formula	space group	system	functional	remark	result
Y3Sc3C2	C2/m	C2/m order with 50% unlike pairs	SevenNet-l3i5 (machine-learned potential)	-	total-energy difference E − E(ordered C2) 10.71 meV per atom
ZnAg2C2O6	P-3	-	MGGAC	doubtful	hole effective mass (harmonic mean over directions) 2.141 m_0